Calculated properties

reaction Al(MeCp)I* → Al(MeCp)* + I* on Al/Sc-terminated Al3Sc(111) by harmonic transition-state theory on r²SCAN+rVV10//rev-vdW-DF2 (remark: the same calculation in rev-vdW-DF2 missed its lab check on barriers) -> log10 of the backward rate constant in s⁻¹ (300 °C, per site at unit coverages) 8.7
reaction iPr-dad* → 2 CH3CH(CH3)NCH* on Ni/Si-terminated NiSi(111), iPr-dad: 1,4-diisopropyl-1,4-diazabutadiene by harmonic transition-state theory on RPBE//rev-vdW-DF2 (remark: the barrier may be too low, as DFT didn't follow the whole path) -> log10 of the backward rate constant in s⁻¹ (300 °C, per site at unit coverages) 5.5, log10 of the reaction probability per collision from the gas (300 °C) -0.6
the reaction CuI* → Cu* + I* on Al-terminated θ-CuAl2(001) precovered with 10.9 Al per nm², 1.46 nm² cell by harmonic transition-state theory on optB88-vdW//rev-vdW-DF2 (remark: the same calculation in rev-vdW-DF2 missed its lab check on clean surfaces' barriers; the saddle has no imaginary mode on a rigid slab) -> log10 of the backward rate constant in s⁻¹ (300 °C, per site at unit coverages) 8.1, log10 of the reaction probability per collision from the gas (300 °C) 0.0
reaction of Ti(N(CH3)2)2Cl2* with Al(CH3)2* to form Ti(N(CH3)2)2Cl* and Al(CH3)2Cl* on Al-terminated Al3Ti(110) by harmonic transition-state theory on optB88-vdW//rev-vdW-DF2 (remark: the same calculation in rev-vdW-DF2 missed its lab check on barriers; an adsorbate has partly split; further bonds break past the saddle) -> log10 of the backward rate constant in s⁻¹ (300 °C, per site at unit coverages) 6.9
surface reaction Ta(C2H5)(CH3)3Cl* + H* → Ta(CH3)3Cl* + C2H6* on the Al-terminated Al3Ta(110) surface by harmonic transition-state theory on rev-vdW-DF2 (remark: this method missed its lab check on barriers; only an estimate, as no saddle converged) -> log10 of the backward rate constant in s⁻¹ (300 °C, per site at unit coverages) -6.8
CHCHCHC* dissociation into CHCHC* and CH* on O-precovered Ru(0001) (11.8 O/nm²), slab cell with a surface area of 1.02 nm² by harmonic transition-state theory on rev-vdW-DF2 (remark: this method missed its lab check on clean surfaces' barriers; the layer rearranges into a higher form than its reference, and a lower one may exist) -> log10 of the backward rate constant in s⁻¹ (300 °C, per site at unit coverages) 5.8
reaction Rh(EtCp)(chd)* + O* → Rh(cyclo[CH2CHCHCHCHCH])(EtCp)* + OH* on Rh(211), chd: 1,3-cyclohexadiene by harmonic transition-state theory on rev-vdW-DF2 (remark: this method missed its lab check on barriers; a bond is so stretched that an adsorbate may be little more than its pieces; the barrier may be too low, as DFT didn't follow the whole path; a much lower path may exist) -> log10 of the backward rate constant in s⁻¹ (300 °C, per site at unit coverages) -17.4
decomposition of adsorbed Zn(C2H5)Cl to adsorbed ZnCl and adsorbed C2H5 on the Mo(110) surface by harmonic transition-state theory on rev-vdW-DF2 (remark: this method missed its lab check on barriers; only an estimate, as no saddle converged; a reactant or product has no intact minimum) -> log10 of the backward rate constant in s⁻¹ (300 °C, per site at unit coverages) -8.2
elementary step SiClI* + * → SiI* + Cl* on tetragonal MoSi2(112) with Si termination by harmonic transition-state theory on RPBE//rev-vdW-DF2 (remark: the surface itself rearranges) -> log10 of the backward rate constant in s⁻¹ (300 °C, per site at unit coverages) 5.8
reaction cyclo[CH2CH2CH2CHCHCH]* → chd* + H* on Si-terminated C49-TiSi2(021) (axes a < c < b), chd: 1,3-cyclohexadiene by harmonic transition-state theory on r²SCAN+rVV10//rev-vdW-DF2 (remark: the same calculation in rev-vdW-DF2 missed its lab check on barriers) -> log10 of the backward rate constant in s⁻¹ (300 °C, per site at unit coverages) 3.7
WF6* + Si* → WF5* + SiF* on W(110) by harmonic transition-state theory on optB88-vdW//rev-vdW-DF2 (remark: the same calculation in rev-vdW-DF2 missed its lab check on barriers) -> log10 of the backward rate constant in s⁻¹ (300 °C, per site at unit coverages) -10.8
dissociation of Mo(NH3)Br2* into MoBr2* and NH3* on Mo/N-terminated β-Mo2N(001) by harmonic transition-state theory on rev-vdW-DF2 (remark: this method missed its lab check on barriers; the program warned about an electronic state) -> log10 of the backward rate constant in s⁻¹ (300 °C, per site at unit coverages) 5.6
dissociation of adsorbed SiH2(CH3)2 into adsorbed SiH(CH3)2 and H on Ir(111) by harmonic transition-state theory on RPBE//rev-vdW-DF2 (remark: it probably has a faster way to split; no saddle, as the path falls straight to the products; a reactant or product has no intact minimum) -> log10 of the backward rate constant in s⁻¹ (300 °C, per site at unit coverages) 3.6
fragmentation of surface-bound Co(cyclo[CCHCHCHCH]) into Co and cyclo[CCHCHCHCH] adsorbates on the (110) face of CoAl (Al/Co-terminated) by harmonic transition-state theory on rev-vdW-DF2 (remark: this method missed its lab check on barriers; the program warned about an electronic state; the saddle has no imaginary mode on a rigid slab) -> log10 of the backward rate constant in s⁻¹ (300 °C, per site at unit coverages) 11.1
Co(CH2CHCH)(CO)3(a) → Co(CO)3(a) + CH2CHCH(a), CoSi(100), Co/Si termination by harmonic transition-state theory on r²SCAN+rVV10//rev-vdW-DF2 (remark: the same calculation in rev-vdW-DF2 missed its lab check on barriers; no saddle, as the path falls straight to the products; the slab's lower magnetic state isn't used) -> log10 of the backward rate constant in s⁻¹ (300 °C, per site at unit coverages) 4.4
the reaction CHCHC* → CHC* + CH* on Si-terminated PtSi(011) (axes b < a < c) by harmonic transition-state theory on optB88-vdW//rev-vdW-DF2 (remark: the same calculation in rev-vdW-DF2 missed its lab check on barriers; the surface itself rearranges) -> log10 of the backward rate constant in s⁻¹ (300 °C, per site at unit coverages) 0.5